rutile titanium(IV) oxide, complex of Al substituting for Ti and an O vacancy, charge +2, spin 1/2, about C1 symmetry, nucleus: Ti with 6 O at 1.86 to 2.08 Å, 4.31 Å from the atom with the most spin
functional: DD-PBE0 on HSE06 geometries
isotropic ⁴⁷Ti hyperfine coupling a: -1.50 MHz
axial ⁴⁷Ti hyperfine coupling b (A∥ = a + 2b): -0.27 MHz
quadrupole coupling eQVzz/h of ⁴⁷Ti: -14.6 MHz
net spin on the atom (in its Voronoi cell): 0.002 electrons

HfZrO4 (space group Pc), Ti on Hf's site, polar orthorhombic phase, Hf and Zr in alternate (001) planes, charge +1, spin 1/2, about C1 symmetry, nucleus: Ti with 7 O at 1.89 to 2.30 Å, part of the defect, 2.14 Å from the atom with the most spin
functional: r²SCAN on HSE06 geometries
remark: transition-metal guests' couplings missed their lab check; a lower, rearranged state exists; much of the isotropic part may be the PAW potential's error; the orbital term is left out, and may be large; in a test radical the isotropic part was over 25% off the all-electron value
isotropic ⁴⁷Ti hyperfine coupling a: 5.38 MHz

monoclinic HfO2 (space group P21/c), Ti on Hf's site, charge -2, spin 1, about C1 symmetry, nucleus: Ti with 7 O at 2.14 to 2.34 Å, part of the defect and with the most spin
functional: PBEsol on HSE06 geometries
remark: transition-metal guests' couplings missed their lab check; much of the isotropic part may be the PAW potential's error; the orbital term is left out, and may be large
isotropic ⁴⁷Ti hyperfine coupling a: 28.0 MHz

antiferrodistortive strontium titanium trioxide, Cu substituting for Ti, charge -2, spin 1/2, about C1 symmetry, nucleus: Ti with 6 O at 1.80 to 2.06 Å, 3.86 Å from the atom with the most spin
functional: PBEsol on HSE06 geometries
remark: hardly checked against measurements for such a metal; some of the distortion may be the host's own
isotropic ⁴⁷Ti hyperfine coupling a: -4.96 MHz
axial ⁴⁷Ti hyperfine coupling b (A∥ = a + 2b): -0.60 MHz

beta-trisilicon tetranitride (space group No. 176), Ti in an interstitial position, charge +1, spin 3/2, about S6 symmetry, nucleus: Ti with 6 N at 2.43 Å, part of the defect and with the most spin
functional: HSE06
remark: transition-metal guests' couplings missed their lab check; much of the isotropic part may be the PAW potential's error; the orbital term is left out, and may be large
isotropic ⁴⁷Ti hyperfine coupling a: 7.01 MHz